Calculated properties

Formula, Space group, Case, Theory, Remark, Result
Au2Ca, "Imma, no. 74", -, DFT-PBEsol, not checked against measurements, ballistic conductance per area (across the (001) plane) 0.482 ×10¹⁵ S/m²; ballistic conductance per area (across the (100) plane) 0.541 ×10¹⁵ S/m²; ballistic conductance per area (across the (010) plane) 0.391 ×10¹⁵ S/m²; ballistic conductance per area (across the (110) plane) 0.536 ×10¹⁵ S/m²; ballistic conductance per area (across the (101) plane) 0.535 ×10¹⁵ S/m²; ballistic conductance per area (across the (011) plane) 0.439 ×10¹⁵ S/m²
polar orthorhombic (Pca21) ZrO2 with Ho on 18.8% of the cation sites and compensating vacancies on 4.69% of the O sites, -, "stress-free, one quasi-random Zr26Ho6O61 cell, single domain, axis 1 the long one and 3 along the polarization as counted from fluorite", DFT-HSE06, not checked against measurements; the polar phase is strongly distorted; a more distorted form of the stress-free polar phase is lower, elastic constant C44 66 GPa; elastic constant C55 53 GPa; elastic constant C66 74 GPa